* GaN (wurtzite), B content 12.5% of cation sites, no applied stress, one SQS realization with cell contents Ga₄₂B₆N₄₈: r2SCAN+rVV10 (remark: not checked against measurements; functionals disagree widely) kt² 0.2 %
* wurtzite Al0.83Sc0.17N with Y on 8.33% of the cation sites, stress-free, one quasi-random Al36Sc8Y4N48 cell: LDA (remark: the same calculation in r2SCAN+rVV10 missed its lab check) kt² 17.8 %
* wurtzite AlN with Zn on 16.7% of the cation sites and Si on 16.7% of the cation sites, (0001) film at +2% biaxial strain, one quasi-random Al32Zn8Si8N48 cell: PBEsol (remark: the same calculation in r2SCAN+rVV10 missed its lab check) kt² 8.3 %
* wurtzite AlN with Sr on 8.33% of the cation sites and Sn on 8.33% of the cation sites, stress-free, one quasi-random Al40Sr4Sn4N48 cell: r2SCAN+rVV10 (remark: this method missed its lab check) kt² 5.4 %
* magnesium- and silicon-codoped wurtzite GaN, with 16.7% and 16.7% of cation sites occupied, respectively, (0001) thin film under -2% biaxial strain, one quasirandom Ga₃₂Mg₈Si₈N₄₈ supercell: PBEsol (remark: not checked against measurements) kt² 1.1 %
* Al₀.₇₅Sc₀.₂₅N (wurtzite), Ga content 25% of cation sites, no applied stress, one SQS realization with cell contents Al₂₄Sc₁₂Ga₁₂N₄₈: r2SCAN+rVV10 (remark: this method missed its lab check) kt² 11.7 %
* zinc- and tin-codoped wurtzite GaN, with 8.33% and 8.33% of cation sites occupied, respectively, no applied stress, one SQS realization with cell contents Ga₄₀Zn₄Sn₄N₄₈: HSE06 (remark: not checked against measurements) kt² 2.1 %
* wurtzite AlN with Zn on 8.33% of the cation sites and Hf on 8.33% of the cation sites, (0001) film at -3% biaxial strain, one quasi-random Al40Zn4Hf4N48 cell: LDA (remark: the same calculation in r2SCAN+rVV10 missed its lab check) kt² 4.8 %
* zinc- and titanium-codoped wurtzite AlN, with 16.7% and 16.7% of cation sites occupied, respectively, (0001) thin film under -1% biaxial strain, one quasirandom Al₃₂Zn₈Ti₈N₄₈ supercell: r2SCAN+rVV10 (remark: this method missed its lab check) kt² 5.0 %
* Be-doped wurtzite GaN with 18.8% cation substitution and compensating N vacancies on 6.25% of N sites, no applied stress, one SQS realization with cell contents Ga₃₉Be₉N₄₅: PBEsol (remark: not checked against measurements) kt² 1.6 %
* calcium- and germanium-codoped wurtzite GaN, with 25% and 25% of cation sites occupied, respectively, no applied stress, one SQS realization with cell contents Ga₂₄Ca₁₂Ge₁₂N₄₈: r2SCAN+rVV10 (remark: not checked against measurements) kt² 4.6 %
* BeO (wurtzite), Zn content 8.33% of cation sites, no applied stress, one SQS realization with cell contents Be₄₄Zn₄O₄₈: HSE06 (remark: not checked against measurements) kt² 0.4 %
* wurtzite GaN carrying Zn on the cation sublattice at 2.08% site occupancy and O on the anion sublattice at 2.08% site occupancy, no applied stress, one SQS realization with cell contents Ga₄₇ZnN₄₇O: HSE06 (remark: not checked against measurements) kt² 1.7 %
* zinc- and silicon-codoped wurtzite GaN, with 8.33% and 8.33% of cation sites occupied, respectively, (0001) thin film under +2% biaxial strain, one quasirandom Ga₄₀Zn₄Si₄N₄₈ supercell: r²SCAN (remark: not checked against measurements) kt² 2.4 %
* O-substituted wurtzite GaN (anion-site fraction 12.5%) with compensating cation vacancies (cation-site fraction 4.17%), Ga₄₆N₄₂O₆ cell at its equilibrium lattice parameters: PBEsol (remark: not checked against measurements) kt² 1.7 %
* wurtzite AlN with Yb on 8.33% of the cation sites, stress-free, one quasi-random Al44Yb4N48 cell: r2SCAN+rVV10 (remark: this method missed its lab check) kt² 9.2 %
* Al₀.₆₇Sc₀.₃₃N (wurtzite), Ga content 16.7% of cation sites, (0001) thin film under +2% biaxial strain, one quasirandom Al₂₄Sc₁₆Ga₈N₄₈ supercell: r²SCAN (remark: the same calculation in r2SCAN+rVV10 missed its lab check) kt² 27.2 %
* ZnO:S (wurtzite, 4.17% of anion sites substituted), Zn₄₈O₄₆S₂ cell at its equilibrium lattice parameters: PBEsol (remark: not checked against measurements) kt² 6.7 %
* wurtzite AlN doped with Si (6.25% of cation sites), charge-compensated by cation vacancies (2.08% of cation sites), no applied stress, one SQS realization with cell contents Al₄₄Si₃N₄₈: PBEsol (remark: the same calculation in r2SCAN+rVV10 missed its lab check) kt² 7.8 %
* calcium- and tantalum-codoped wurtzite AlN, with 4.17% and 2.08% of cation sites occupied, respectively, no applied stress, one SQS realization with cell contents Al₄₅Ca₂TaN₄₈: HSE06 (remark: the same calculation in r2SCAN+rVV10 missed its lab check) kt² 8.3 %
* GaN (wurtzite), Sc content 29.2% of cation sites, no applied stress, one SQS realization with cell contents Ga₃₄Sc₁₄N₄₈: r²SCAN (remark: not checked against measurements) kt² 7.0 %
* calcium- and silicon-codoped wurtzite GaN, with 8.33% and 8.33% of cation sites occupied, respectively, (0001) thin film under -2% biaxial strain, one quasirandom Ga₄₀Ca₄Si₄N₄₈ supercell: PBEsol (remark: not checked against measurements) kt² 0.6 %
* wurtzite ZnO with Mg on 50% of the cation sites, (0001) film at +2% biaxial strain, one quasi-random Zn24Mg24O48 cell: r2SCAN+rVV10 (remark: not checked against measurements) kt² 31.4 %
* zinc- and silicon-codoped wurtzite AlN, with 8.33% and 8.33% of cation sites occupied, respectively, (0001) thin film under -3% biaxial strain, one quasirandom Al₄₀Zn₄Si₄N₄₈ supercell: r2SCAN+rVV10 (remark: this method missed its lab check) kt² 2.2 %
* wurtzite-structure AlN, (0001) thin film under +2% biaxial strain: r2SCAN+rVV10 (remark: this method missed its lab check) kt² 11.6 %
* wurtzite Al0.67Sc0.33N with In on 4.17% of the cation sites, stress-free, one quasi-random Al30Sc16In2N48 cell: LDA (remark: the same calculation in r2SCAN+rVV10 missed its lab check) kt² 25.4 %
* AlN (wurtzite), B content 16.7% of cation sites, (0001) thin film under +3% biaxial strain, one quasirandom Al₄₀B₈N₄₈ supercell: PBEsol (remark: the same calculation in r2SCAN+rVV10 missed its lab check) kt² 16.0 %
* AlN (wurtzite), Sc content 27.1% of cation sites, no applied stress, one SQS realization with cell contents Al₃₅Sc₁₃N₄₈: r²SCAN (remark: the same calculation in r2SCAN+rVV10 missed its lab check) kt² 15.2 %
* boron- and gadolinium-codoped wurtzite AlN, with 4.17% and 4.17% of cation sites occupied, respectively, no applied stress, one SQS realization with cell contents Al₄₄B₂Gd₂N₄₈: PBEsol (remark: the same calculation in r2SCAN+rVV10 missed its lab check) kt² 7.4 %
* zinc- and titanium-codoped wurtzite AlN, with 16.7% and 16.7% of cation sites occupied, respectively, no applied stress, one SQS realization with cell contents Al₃₂Zn₈Ti₈N₄₈: HSE06 (remark: the same calculation in r2SCAN+rVV10 missed its lab check) kt² 7.2 %
* Al₀.₆₇Sc₀.₃₃N:P (wurtzite, 8.33% of anion sites substituted), no applied stress, one SQS realization with cell contents Al₃₂Sc₁₆P₄N₄₄: HSE06 (remark: the same calculation in r2SCAN+rVV10 missed its lab check) kt² 10.6 %
* GaN (wurtzite), Sc content 41.7% of cation sites, (0001) thin film under +2% biaxial strain, one quasirandom Ga₂₈Sc₂₀N₄₈ supercell: PBEsol (remark: not checked against measurements) kt² 28.3 %